Computed values

Q: What does PBE give for Ga2NP in P3m1 (+1.5% uniaxial strain along [11-20], other dimensions held)?
A: The calculated VBM–CBM gap is 0.00 eV.

Q: What does revPBE give for a sheet of ZrSnSe4?
A: The calculated VBM–CBM gap is 0.00 eV.